Relaxed structures from a DFT study of Si on Al's site next to a vacancy of As in AlAs (F-43m)

They can include metastable forms, forms that only their symmetry keeps from distorting, and reference structures, such as a clean host or a free molecule. Many lattices were held, and may come from another functional. Learned potentials proposed many of the starting structures, and made any amorphous part.

A supercell with the defect (107 Al, 107 As and 1 Si atoms), relaxed in r2SCAN:
215
Lattice="0 0 17.0359 0 17.0361 0 -17.0361 0 0" pbc="T T T"
Al -17.031 0.005 0.005
Al -11.352 0.027 0.012
Al -8.521 2.847 0.013
Al -2.833 2.841 0.016
Al -14.184 2.851 0.007
Al -17.032 5.683 0.004
Al -11.355 5.687 0.002
Al -5.686 5.68 0.012
Al -8.528 8.514 0.001
Al -2.866 8.511 0.013
Al -5.689 11.345 0.008
Al -8.521 14.193 0.004
Al -2.843 14.193 0.005
Al -5.679 17.031 0.015
As -15.615 1.434 1.421
As -4.263 1.426 1.434
As -12.768 4.275 1.436
As -7.109 4.271 1.436
As -1.423 4.272 1.436
As -15.615 7.108 1.421
As -9.945 7.107 1.427
As -7.115 9.926 1.434
As -1.438 9.938 1.415
As -12.8 9.959 1.389
As -15.631 12.793 1.405
As -9.947 12.775 1.422
As -4.272 12.775 1.424
As -12.779 15.637 1.414
As -7.11 15.621 1.435
As -1.425 15.624 1.42
As -9.947 1.465 1.462
As -4.306 7.106 1.459
Al -14.191 0.024 2.845
Al -14.19 5.692 2.846
Al -11.388 8.549 2.811
Al -0.017 8.52 2.831
Al -14.213 11.373 2.823
Al -8.529 11.35 2.847
Al -2.861 11.35 2.845
Al -11.36 14.214 2.831
Al -0.01 14.205 2.842
Al -8.522 0.024 2.859
Al -2.842 0.003 2.85
Al -5.688 2.848 2.854
Al -17.029 2.851 2.852
Al -11.346 2.917 2.912
Al -8.528 5.689 2.865
Al -2.863 5.683 2.858
Al -5.754 8.508 2.91
Al -5.69 14.192 2.851
As -15.647 9.959 4.236
As -12.799 12.807 4.237
As -12.765 1.447 4.271
As -1.425 1.434 4.267
As -7.114 1.453 4.291
As -15.6 4.275 4.268
As -4.292 4.273 4.288
As -12.784 7.143 4.252
As -1.427 7.1 4.262
As -9.982 9.946 4.252
As -4.283 9.924 4.273
As -7.112 12.764 4.269
As -1.442 12.781 4.258
As -15.622 15.637 4.255
As -9.94 15.624 4.263
As -4.273 15.62 4.267
As -9.946 4.386 4.379
As -7.221 7.107 4.377
Al -14.225 8.55 5.648
Al -11.389 11.386 5.648
Al -17.024 0.027 5.684
Al -11.35 0.014 5.686
Al -5.688 0.011 5.689
Al -2.85 2.85 5.689
Al -14.124 2.916 5.69
Al -8.517 2.893 5.73
Al -17.034 5.688 5.681
Al -5.731 5.676 5.73
Al -2.852 8.509 5.688
Al -5.754 11.286 5.69
Al -0.017 11.366 5.676
Al -14.205 14.215 5.676
Al -8.527 14.195 5.683
Al -2.866 14.184 5.687
Al -11.23 6.024 5.809
Al -8.858 8.392 5.804
As -9.928 1.429 7.108
As -4.254 1.416 7.108
As -15.574 1.464 7.089
As -1.417 4.263 7.099
As -12.658 4.385 7.09
As -15.609 7.107 7.091
As -4.27 7.09 7.108
As -7.223 9.819 7.089
As -12.784 9.946 7.054
As -1.426 9.934 7.098
As -4.305 12.733 7.093
As -15.614 12.775 7.089
As -9.947 12.769 7.089
As -12.773 15.624 7.096
As -7.102 15.614 7.1
As -1.415 15.614 7.094
As -7.107 4.268 7.216
Al -11.23 8.388 8.172
Si -8.629 5.789 8.406
Al -14.177 0.024 8.514
Al -8.512 0 8.524
Al -17.023 2.847 8.516
Al -11.306 2.893 8.519
Al -14.172 5.689 8.509
Al -2.839 5.673 8.524
Al -5.734 8.466 8.519
Al 0.001 8.514 8.508
Al -8.529 11.332 8.508
Al -2.862 11.338 8.516
Al -14.189 11.35 8.506
Al -17.032 14.193 8.515
Al -11.353 14.195 8.509
Al -5.687 14.183 8.517
Al -2.831 17.028 8.521
Al -5.657 2.818 8.56
As -12.659 7.108 9.814
As -9.948 9.817 9.811
As -1.402 1.413 9.935
As -12.745 1.453 9.922
As -15.6 4.271 9.927
As -9.819 4.268 9.928
As -7.109 6.978 9.927
As -1.416 7.097 9.934
As -15.602 9.926 9.921
As -4.297 9.907 9.92
As -12.767 12.764 9.923
As -7.11 12.757 9.926
As -1.421 12.759 9.926
As -15.601 15.621 9.926
As -9.936 15.614 9.934
As -4.252 15.598 9.936
As -7.08 1.391 9.956
As -4.23 4.239 9.959
Al -11.347 0.011 11.348
Al -14.182 2.848 11.347
Al -17.025 5.68 11.35
Al -11.306 5.676 11.304
Al -14.125 8.507 11.281
Al -8.517 8.466 11.301
Al -2.852 8.508 11.347
Al -17.028 11.345 11.347
Al -11.346 11.285 11.281
Al -5.688 11.343 11.348
Al -14.184 14.191 11.346
Al -8.519 14.183 11.349
Al -8.476 2.819 11.379
Al -2.813 2.824 11.372
Al -5.658 5.637 11.377
Al -2.832 14.18 11.357
Al -17.02 17.031 11.357
Al -5.664 17.01 11.372
As -12.748 4.274 12.744
As -15.575 7.106 12.73
As -7.116 9.907 12.739
As -9.943 12.733 12.731
As -15.601 1.426 12.772
As -9.928 1.416 12.782
As -4.249 1.411 12.787
As -7.077 4.239 12.806
As -1.402 4.261 12.783
As -9.928 7.09 12.766
As -4.255 7.086 12.781
As -12.763 9.923 12.752
As -1.423 9.929 12.761
As -15.611 12.775 12.764
As -4.264 12.762 12.772
As -12.769 15.62 12.763
As -7.1 15.598 12.784
As -1.415 15.612 12.773
Al -14.186 0.003 14.194
Al -17.02 2.841 14.203
Al -11.347 2.85 14.185
Al -5.664 2.824 14.223
Al -14.178 5.683 14.173
Al -8.512 5.673 14.197
Al -2.831 5.675 14.205
Al -17.023 8.511 14.169
Al -11.348 8.509 14.184
Al -5.69 8.508 14.183
Al -14.19 11.35 14.174
Al -8.52 11.337 14.173
Al -2.842 11.345 14.194
Al -17.031 14.193 14.192
Al -11.349 14.184 14.17
Al -5.679 14.18 14.204
Al -8.514 17.028 14.205
Al -2.831 17.028 14.205
As -12.769 1.434 15.611
As -7.101 1.413 15.634
As -1.414 1.423 15.622
As -15.6 4.272 15.613
As -9.937 4.263 15.619
As -4.253 4.261 15.634
As -12.774 7.1 15.609
As -7.102 7.097 15.619
As -1.416 7.105 15.619
As -15.621 9.938 15.598
As -9.938 9.934 15.61
As -4.275 9.929 15.612
As -12.778 12.781 15.594
As -7.11 12.759 15.615
As -1.427 12.777 15.609
As -15.616 15.624 15.611
As -9.942 15.614 15.621
As -4.263 15.612 15.621
Al -14.205 8.52 17.019
Al -11.36 11.366 17.019
Al -0.009 11.356 17.027
Al -14.193 14.205 17.026
